## CsTlTcFCl<sub>5</sub> [Imm2, No. 44]
DFT (r2SCAN) results
enthalpy of formation: -1.45 eV atom⁻¹

## CoNiPt<sub>2</sub> [P-1, No. 2]
SevenNet-l3i5 (machine-learned potential) results
enthalpy of formation: -0.07 eV atom⁻¹

## NaScP<sub>2</sub>S<sub>6</sub> [Fdd2, No. 43]
PET-OMat-S (machine-learned potential) results
enthalpy of formation: -0.89 eV atom⁻¹

## La<sub>2</sub>NiGa<sub>10</sub> [I4/mmm, No. 139]
PET-OMat-S (machine-learned potential) results
enthalpy of formation: -0.48 eV atom⁻¹

## NbWS<sub>3</sub>Se [Pm, No. 6], nanosheet, 1 layer
TM results
remark: doubtful: it includes the strain energy of another functional's geometry
enthalpy of formation: -0.93 eV atom⁻¹

## KGeTe3 [P-1]
PET-OMat-S (machine-learned potential) results
enthalpy of formation: -0.41 eV atom⁻¹

## Au2Ag4InSn3 [Amm2]
hybrid DFT (HSE06) results
remark: doubtful: it includes the strain energy of another functional's geometry
enthalpy of formation: 0.02 eV atom⁻¹

## Mn<sub>4</sub>CuS<sub>8</sub> [F-43m, No. 216]
DFT (PBEsol) results
remark: not the ground state
enthalpy of formation: -0.62 eV atom⁻¹

## Be<sub>3</sub>HgTe<sub>4</sub> [P-43m, No. 215]
MACE-MPA-0 (machine-learned potential) results
enthalpy of formation: -0.27 eV atom⁻¹

## ordered Ba<sub>0.5</sub>Sr<sub>1.5</sub>NiH<sub>4</sub> [Amm2, No. 38]
RPA@r²SCAN results
enthalpy of formation: -0.41 eV atom⁻¹

## CdPbAsSb [I2<sub>1</sub>2<sub>1</sub>2<sub>1</sub>, No. 24]
DFT (PBEsol) results
enthalpy of formation: 0.11 eV atom⁻¹

## Sr4Al3Ga3 [Amm2]
AM05 results
remark: doubtful: it includes the strain energy of another functional's geometry
enthalpy of formation: -0.28 eV atom⁻¹